crystal	space group	method	density of states N(E) averaged over approximately E_F ± 0.2 eV [states/eV per atom]
monoclinic BaBiO3	C2/m	LDA	0.094